Simulation summary

Crystal, Case, Method, Remark, Lattice parameter a [Å]
"Mg+Si co-substituted rocksalt AlN (cation-site fractions: 8.33% Mg, 8.33% Si)", "unstressed, disorder represented by a single Al40Mg4Si4N48 quasirandom cell", r2SCAN+rVV10, not checked against measurements, 4.041